Computed values

GGA-PBEsol run on clean GaN(10-10), band of the O-H stretch of weakly hydrogen-bonded OH bonded to Ga (one mode per cell) at the reacting site after the step H2O(g) → OH* + H* (at two bonded surface atoms (bare Ga and bare N)), 1.3 nm² cell (remark: the product may have lower forms) finished: mean bond length ⟨r⟩ of the stretching bonds = 0.978 Å
RPBE ΔSCF on r²SCAN+rVV10 geometries run on pristine tungsten (110) substrate, surface W atom (bonded to 10 W, and to 3 C of the adsorbate; 0.1 Å above the adsorbate-free surface's top heavy atom) beside intact adsorbed Ru(EtCp)2, adsorption density 0.88 nm⁻² (remark: its lab check passed, but had no case like this; partly dissociated, with a bond stretched by over 18%) finished: BE(W 4f7/2) relative to the Fermi edge with single-line experimental calibration = 31.28 eV, W 4f7/2 CLS relative to the substrate component = -0.11 eV
RPBE//rev-vdW-DF2 run on splitting of surface-bound CH3OH into surface-bound CH2OH and H on the ruthenium (0001) surface already carrying 1.9 cyclopentadienyl ligands per square nanometer, cell cross-section 1.59 nm^2 (remark: not checked against measurements) finished: reaction energy relative to isolated adsorbed species, without coadsorbate interactions = 0.04 eV
r²SCAN run on GaN:Li,Ta (8.33 and 8.33 cat%, respectively), layered hexagonal structure with the layers fixed flat, fully relaxed Ga40Li4Ta4N48 supercell, one special quasi-random structure (remark: not checked against measurements) finished: a = 3.335 Å, c-axis lattice parameter = 4.688 Å
optB88-vdW//rev-vdW-DF2 run on adlayer of TiCp on Si/Ti-terminated Ti5Si3(0001), cell cross-section 1.44 nm^2 (remark: not checked against measurements; the program warned about an electronic state) finished: integral formation energy per adsorbate at 0.7 nm⁻², Ti(s)/CH4(g)/H2(g) references = 3.20 eV, integral formation energy per adsorbate at 1.4 nm⁻², Ti(s)/CH4(g)/H2(g) references = 3.23 eV, integral formation energy per adsorbate at 2.8 nm⁻², Ti(s)/CH4(g)/H2(g) references = 3.29 eV
RPBE on r²SCAN geometries run on zirconium diboride [P6/mmm], niobium replacing zirconium (NbZr) (remark: not checked against measurements; may not be converged with the cell's size) finished: dissolution energy of Nb with elemental bulk Nb and Zr as reference states = 0.81 eV
r²SCAN+rVV10 run on amorphous InGaZnO4 surface model (OH coverage = 6.9 nm⁻²), band of the bend of OH bonded to Ga and In (the higher in wavenumber of 2 such; one mode per cell) at the reacting site after the step O-ZrCl3* + H2O → O-ZrCl2(OH)* + HCl (earlier: ZrCl4 binds at O-H and loses Cl as HCl), supercell cross-section 1.2 nm² (remark: such values missed their lab check in r2SCAN+rVV10; one small patch, and a learned potential made the glass; other bonds also changed, which the equation doesn't show; the product may have lower forms) finished: ν̃_harm = 1100 cm-1, harmonic wavenumber after deuteration (H → D) = 808 cm-1
HSE06 on r²SCAN geometries run on amorphous In-Zn oxide (In:Zn = 1:3), Zn atom (bonded to 4 O; 2.33 Å from the defect) at interstitial H (charge +1; as a hydroxyl; nearest metals Zn at 2.3 Å, Zn at 2.5 Å, Zn at 2.5 Å, Zn at 2.5 Å and In at 2.6 Å) (remark: such values missed their lab check; a learned potential made the glass) finished: ⁶⁷Zn quadrupolar coupling constant C_Q = 19.4 MHz
a mean-field microkinetic model on optB88-vdW//rev-vdW-DF2 (worse than guessing on published processes) run on thermal ALD of Mo on Mo(111) from Mo(PhEt)2, then O2, doses: 10 Pa for 2 s then 100 Pa for 10 s, with 5 s purges, PhEt: ethylbenzene (remark: this model missed its lab check; the growth of metal is probably false, as such processes give oxides; the precursor already loosens a ligand as it lands; the model has no sink for the precursor's carbon, so any that stays limits growth; saturation is unsure, as dense layers rebuild the surface; self-limited growth; growth that counts as self-limited may still rise with the dose) finished: net Mo gain per ALD cycle at a substrate temperature of 400 °C = 21 atoms/nm²
HSE run on an O vacancy near the interface of SiO2 on the polar faces of 4H-SiC (model 3), 4.4 Å into the amorphous SiO2 from interface 2, the C face, (000-1), of 4H-SiC against SiO2, at a site bonded to 2 Si (remark: one site in one model; shallow levels aren't counted) finished: charge state stable throughout the bandgap of 4H-SiC = 0.00 e
HSE06 on r²SCAN geometries run on In-Ga-O in the amorphous phase (In:Ga at. ratio 1:2), O atom (bonded to 1 In and 2 Ga; 2.89 Å from the defect) at interstitial H (charge -1; as a hydroxyl; nearest metals Ga at 2.5 Å, In at 2.7 Å, Ga at 3.1 Å, In at 3.2 Å and Ga at 3.2 Å) (remark: such values missed their lab check; a learned potential made the glass; the structure isn't a minimum in HSE06; metals trap two of the electrons, and in HSE06 such forms are almost never as stable as charge +1; includes a lasting rearrangement of the glass) finished: ¹⁷O quadrupole coupling C_Q (eQV_zz/h) = 5.54 MHz
HSE06 on r²SCAN geometries run on amorphous 5:1:6 indium-gallium-zinc oxide, Zn atom (neighbours O at 1.99, 1.99, 2.12 and 2.41 Å; H at 1.69 Å; nearest metal In at 2.97 Å; 1.69 Å from the defect) at interstitial H (charge -1; as H on metal; nearest metals Zn at 1.7 Å, Zn at 1.9 Å, In at 2.3 Å, Zn at 2.5 Å and Zn at 3.1 Å) (remark: such values missed their lab check; a learned potential made the glass; usually not the lowest form at this charge; includes a lasting rearrangement of the glass) finished: ⁶⁷Zn quadrupolar coupling constant C_Q = 22.5 MHz, EFG asymmetry parameter η = 0.82
rev-vdW-DF2 on r²SCAN+rVV10 geometries run on a-La2Hf2O7, reaction Hf-O + H2O → Hf-OH + H-O of one molecule with one Hf-O bond, for cleavage of one typical 2.27 Å bond between the Hf under attack (bound to 6 O) and the departing O (bound to 2 Hf and 2 La, at 90°, 97° and 171° to that bond) (remark: the same calculation in r2SCAN+rVV10 missed its lab check on reaction energies; a learned potential made the glass; other bonds change too; the search is unsure in glasses with a metal; the molecule falls apart with no barrier; the energy may include a settling of the glass) finished: ΔE_rxn (vs. free molecule + empty glass, negative = favourable) = -0.28 eV
PBEsol on rescaled r²SCAN geometries run on rhodium aluminide [Pm-3m], He bound to the Rh vacancy, He coordinated by 8 Al and 6 Rh (remark: not checked against measurements) finished: binding energy of interstitial helium to the vacancy excluding ZPE (positive for attraction) = 3.96 eV, vacancy trap binding energy for the helium interstitial (attraction positive, r2SCAN ZPVE included) = 3.98 eV
PBEsol on HSE06 geometries run on MgO [Fm-3m], Hf on Mg's site, charge 0, spin 1, about C2h symmetry, nucleus: Mg with 6 O at 2.07 to 2.11 Å, 3.05 Å from the atom with the most spin, mean of 2 alike (remark: another electronic state than HSE06's; not a gapped ground state in this method; the isotropic part lacks core polarization) finished: ²⁵Mg isotropic hyperfine coupling constant = -4.98 MHz, ²⁵Mg axial hyperfine parameter b (A∥ = a + 2b) = -0.08 MHz
PBEsol on r²SCAN geometries run on Ru atom inserted into amorphous WO3, most stable site in each amorphous cell, cell-averaged (remark: not checked against measurements; a learned potential made the glass; charge or spin leaves the guest in some cells; this method may prefer other sites) finished: E(2+/+) - E_VBM = 2.15 eV
ωB97M-V/SMD//B3LYP-D4 run on Zr(OH)F2-OZr(OH)3 cluster model of ZrO2 at the second transition state of Zr–O cleavage by HF(aq) with H3O⁺(aq), 3 further explicit waters, etchant at 1 mol/L, its parts already together, a path on which the metal first binds the new group; at this point: 2 H transfers finished: Zr(central)–O(leaving) Wiberg index = 0.58, q_IAO(central Zr) = 1.85 e, intrinsic atomic orbital (IAO) charge of the departing oxygen = -0.84 e
HSE run on cubic boron arsenide, titanium replacing boron (TiB), spin magnetic moments of 0 and 1 μB in charge states +1 and 0, respectively, metastable in charge state +1 (remark: such energies were too low in their lab check) finished: vertical photoluminescence energy for electron capture at charge +1 = 1.49 eV, E_opt (vertical), electron photoionization to the conduction band from charge 0 = 1.57 eV, vertical transition energy for radiative hole capture, initial charge state 0 = 0.26 eV, optical ionization energy (vertical) for hole detrapping from charge +1 = 0.33 eV
HSE run on interstitial H near the interface of amorphous HfO2 on amorphous SiO2, 3.4 Å into the amorphous SiO2 from interface 1, bonded to 1 O at charge +1, bonded to 1 Si at charge -1, Fermi level at the VBM of amorphous HfO2, against H2 molecules (remark: one site in one model; not checked against measurements) finished: defect formation energy in charge state +1 = -2.52 eV, defect formation energy in charge state 0 = 2.78 eV, defect formation energy in charge state -1 = 4.83 eV
a mean-field microkinetic model on RPBE//rev-vdW-DF2 (worse than guessing on published processes) run on TiAl thermal ALD (Ti(CH3)Cl3 → AlCl3 → H2) on Al-terminated gamma-TiAl(110), doses: 10 Pa for 2 s then 100 Pa for 10 s then 100 Pa for 10 s, with 5 s purges (remark: this model missed its lab check; growth from the precursor alone may be false; the model has no sink for the precursor's carbon, so any that stays limits growth; saturation is unsure, as dense layers rebuild the surface; no growth of TiAl, with solid TiC favoured; that may be false, as this functional puts deposition too far uphill; not yet steady) finished: net Al gain per ALD cycle at a substrate temperature of 100 °C = -0.0065 atoms/nm², net Ti gain per ALD cycle at a substrate temperature of 100 °C = -0.0069 atoms/nm²
PBEsol on HSE06 geometries run on bixbyite indium oxide, complex formed by magnesium replacing indium and silicon replacing indium (MgIn–SiIn), charge +1, spin 1/2, on the In site with 6 O at a mean 2.18 Å and the In site with 6 O at a mean 2.19 Å, about C1 symmetry, nucleus: In with 6 O at 2.12 to 2.29 Å, 2.24 Å from the atom with the most spin (remark: a lower, rearranged state exists; the isotropic part lacks core polarization) finished: isotropic part of the ¹¹⁵In hyperfine interaction = -69.2 MHz, axial hyperfine parameter b for indium-115 (with A∥ = a + 2b) = -2.23 MHz
HSE run on H_i near the Al2SiO5/GaN(0001) interface, 1.8 Å from interface 1 into the amorphous Al2SiO5 layer, Ga-polar GaN(0001) in contact with a-Al2SiO5, +1 charge state bonded to 1 O, -1 charge state bonded to 1 Si (remark: one site in one model; one charge is only metastable; the H stays a proton, with its electrons on the stack's own atoms; its depth differs with its charge; this method missed its lab check) finished: thermodynamic charge-state transition energy (+1/0) from the valence band top of GaN = 4.60 eV, E_CBM(GaN) − ε(+1/0) = -1.39 eV, Fermi level above the amorphous Al2SiO5 VBM at which charge states +1 and 0 have equal formation energy = 5.41 eV, trap depth below the conduction band of amorphous Al2SiO5, +1/0 transition = 0.31 eV
DD-r²SCAN run on Si2N2O [Cmc21], O on N's site, net spin 1 μB at charge -2 and 0 μB at charge -3 (remark: one charge is never the lowest (negative U); one vibration describes it poorly; such barriers missed their lab check, and real ones can be far lower) finished: electron capture barrier Eb (classical, CCD, initial charge state q = -2) = 0.07 eV, Marcus electron-capture barrier, q = -2 = 0.06 eV
HSE run on beta-gallium oxide [C2/m], complex formed by indium replacing gallium and a vacancy on the gallium sublattice (InGa–VGa), charge -2, spin 1/2, on the Ga site with 4 O at a mean 1.84 Å and the Ga site with 6 O at a mean 2.00 Å, about Cs symmetry, nucleus: Ga with 4 O at 1.83 to 1.87 Å, 4.29 Å from the atom with the most spin finished: e²qQ/h for ⁶⁹Ga = 14.4 MHz, EFG asymmetry parameter η = 0.62, Voronoi spin population of the atom = 0.000 electrons
r²SCAN+rVV10 run on individual Ag atom on the (0001) surface of Zn (remark: this method missed its lab check on metal adatoms) finished: energy change on adsorbing an isolated atom on the surface (negative if bound) = -1.738 eV
HSE06 on r²SCAN geometries run on In-Zn-O in the amorphous phase (In:Zn at. ratio 1:5), Zn atom (bonded to 4 O; to 5 O without the defect; 3.23 Å from the defect) at interstitial H (charge -1; as H on metal; nearest metals Zn at 1.6 Å, Zn at 1.7 Å, Zn at 2.9 Å, Zn at 3.2 Å and Zn at 3.2 Å) (remark: such values missed their lab check; a learned potential made the glass; usually not the lowest form at this charge; includes a lasting rearrangement of the glass) finished: ⁶⁷Zn quadrupolar coupling constant C_Q = -20.8 MHz
r²SCAN+rVV10 run on single Mo adatom on N-covered Pt(111) (θ_N = 0.25 ML) (remark: the program warned about an electronic state; the added element's arrangement is assumed) finished: nearest N neighbor distance in the transition-state geometry of the most favorable hop = 1.74 Å, adatom z coordinate at the saddle point of the easiest hop, with the clean surface's topmost atom at z = 0 = 0.80 Å, Bader charge at the transition state for the most favourable hop = 1.42 e, adatom spin moment magnitude (Hirshfeld) at the lowest-barrier hopping saddle point = 0.78 Bohr magnetons
r²SCAN run on Ga-Zn-O in the amorphous phase (Ga:Zn at. ratio 1:1), H atom (neighbours Ga at 1.64 Å (which has 3 O), Ga at 1.80 Å (3 O); nearest O at 2.62 and 2.70 Å) at an O vacancy holding one H (charge 0; as H on metal; the missing O was bonded to 2 Ga and 1 Zn; nearest metals Ga at 1.7 Å, Ga at 1.9 Å, Zn at 2.3 Å, Zn at 3.0 Å and Zn at 3.3 Å) (remark: a learned potential made the glass; it may ionize in a larger cell; this form is never the stable one in HSE06) finished: s-channel spin population in the atom's projector augmented-wave sphere = 0.015 electrons
LAK on r²SCAN geometries run on amorphous In-Ga-Zn oxide (In:Ga:Zn = 2:1:3), O atom (bonded to 1 In and 3 Zn; 3.44 Å from the defect) at an O vacancy (charge +2; the missing O was bonded to 3 In and 1 Zn; nearest metals In at 2.2 Å, Zn at 2.4 Å, In at 2.4 Å, In at 2.5 Å and Zn at 2.8 Å) (remark: such values missed their lab check; a learned potential made the glass) finished: ¹⁷O quadrupole coupling C_Q (eQV_zz/h) = 2.05 MHz
GGA-PBEsol run on β-phase Si3N4 (0001) surface with areal densities of 6.0 NH2/nm² and 6.0 NH/nm², band of the N-H stretch of weakly hydrogen-bonded NH bonded to two Si (one mode per cell) at the reacting site after the step N-H* + SiCl4 → N-SiCl3* + HCl, supercell cross-section 1.5 nm² (remark: the product may have lower forms) finished: mean bond length ⟨r⟩ of the stretching bonds = 1.030 Å
r²SCAN with semicore states run on In-Zn-O in the amorphous phase (In:Zn at. ratio 5:1), O atom (bonded to 4 In at 2.10 to 2.27 Å), quenched sample no. 4, free of defects (remark: such values missed their lab check; a learned potential made the glass) finished: ¹⁷O quadrupole coupling C_Q (eQV_zz/h) = 2.47 MHz
r²SCAN run on a Si vacancy near the interface of Al2O3 on 4H-SiC(0001), 5.9 Å into the 4H-SiC from interface 1, the Si face, (0001), of 4H-SiC against Al2O3, at a site bonded to 4 C (remark: one site in one model; the same calculation in HSE06 missed its lab check) finished: U_eff (q = -2) = 0.32 eV, U_eff (q = -3) = 0.47 eV